First-principles data

formula; space group; case; theory; atomic volume [Å³ per atom]
monoclinic ordered Sn1.5Ge1.5N4; Pm, #6; -; DFT-PBEsol; 14.1
hexagonal GeSb4Te7; P-3m1; -2.4% biaxial strain in the (0001) plane; rVV10; 32.4
tetragonal AlH2F; P4/mmm, #123; -; DFT-PBE; 10.6
rhombohedral NbSiC2; R3m, #160; -; DFT-PBE; 12.4
trigonal Ga4Al2P3As3; P3m1, #156; +0.5% uniaxial strain along [11-20]; DFT-PBEsol; 21.5
GdZn3As3; Pnma; -; PBE+U; 21.0
monoclinic ordered Sn0.5GeSi1.5N4; C2, #5; -; DFT-PBE; 11.3
tetragonal TaNbN; P4/nmm, #129; -1.6% uniaxial strain along [110]; DFT-PBEsol; 12.8
cubic Tb4CoCd; F-43m, #216; -; DFT-PBE; 25.5
tetragonal CaPd2Si2; I4/mmm, #139; -; DFT-PBE; 17.7
hexagonal Li6CSe; P-6m2, #187; -; PET-OMat-S (machine-learned potential); 13.4
Cd4SSeTe2; Pm; at 2 GPa; PET-MAD-S 1.6 (machine-learned potential); 29.8
perovskite Ti3AlC; -; -; WC; 14.2
trigonal Zr2InS3; P-3m1, #164; -0.8% biaxial strain in the (10-10) plane; DFT-PBE; 21.8
HfSi5N8; Pm; -; SevenNet-l3i5 (machine-learned potential); 11.7
trigonal Ga4N3Sb; P3m1, #156; at 1 GPa; GFN1-xTB (tight binding); 15.3